DFT results

Calculations on RuCp2 adsorbed on fluorinated anatase TiO2(001), with 4.7 terminal F per nm² (adsorbed without dissociation, 0.78/nm²) with r2SCAN+rVV10 (remark: the real surface's reconstruction is left out) yield a deformation energy of the surface of 0.67 eV, a deformation energy of the adsorbate of 0.06 eV, an interaction energy of the deformed adsorbate and surface of -1.58 eV and a nonlocal dispersion term of the adsorption energy of -0.52 eV.